RPBE//r²SCAN+rVV10 run on (111) surface of germanium with every outermost atom terminated by a single hydrogen atom, etch step (*Ge)SiI3 + HCl(g) → *GeH + SiI3Cl(g) (HCl breaking the last Si-Ge back bond), 1.25 nm² cell (remark: r2SCAN+rVV10 missed its lab check on barriers) finished: reaction barrier measured from the adsorbed initial state = 1.97 eV, saddle-point energy relative to the separated-reactant asymptote = 2.02 eV, E(TS) − E(adsorbed products) = 2.73 eV, overall energy barrier (largest increase from any state to a subsequent one, including desorption) = 2.02 eV
rev-vdW-DF2//r²SCAN+rVV10 run on SiO2(101) surface (α-cristobalite) bearing 4.9 OH/nm² as single silanols, reaction O-Sb(NMe2)2* + H2O + H2O → O-Sb(NMe2)(OH)* + HNMe2 + H2O (co-reactant's ligand exchange; following O-H* + Sb(NMe2)3 → O-Sb(NMe2)2* + HNMe2; the grafted Sb is bonded to one O of the surface), 1.63 nm² cell (remark: r2SCAN+rVV10 missed its lab check on barriers) finished: activation energy with respect to the adsorbed reactant = 0.40 eV, ΔE_TS with reactants at infinite separation as reference = -0.70 eV, reverse activation barrier measured from the adsorbed final state = 0.37 eV, overall energy barrier including desorption (largest rise from any state to a later one) = 0.93 eV